DFT results

Within DFT (r2SCAN), the (112) surface of barium zinc oxide Ba4ZnO [No. 129] is found to have a surface energy of 0.31 J m-2.
Within DFT (r2SCAN), the (211) surface of U-Ni-Zn compound UNi2Zn3 [No. 44] is found to have a surface energy of 1.35 J m-2.
The (001) surface of Ti3CN2 [I4/mmm] was studied in DFT (r2SCAN), where its surface energy equals 1.31 J m-2.
pyrite copper disulfide(210) surface was studied in DFT (r2SCAN), where its surface energy equals 0.43 J m-2.
Within r2SCAN+rVV10, the (110) surface of cesium hafnium telluride Cs2HfTe3 [No. 63] (remark: perhaps lowered by a distortion) is found to have a surface energy of 0.27 J m-2.
DySbO3(001) surface [No. 62] was studied in DFT (r2SCAN), where its surface energy equals 0.39 J m-2.
Within r2SCAN+rVV10, Cd4S3Br2(001) surface [No. 119] is found to have a surface energy of 0.11 J m-2.
The (0001) surface of scandium tin nitride Sc18Sn4N17 [No. 166] was studied in r2SCAN+rVV10, where its surface energy equals 0.37 J m-2.